rev-vdW-DF2 run on Ni(EtCp)2 adsorbed on Al/Ni-terminated NiAl(110) precovered with 7.3 CH3 per nm², 1.64 nm² cell finished: largest C-C bond length inside the adsorbate = 1.53 angstrom, longest nickel-carbon bond length in the adsorbate = 2.19 angstrom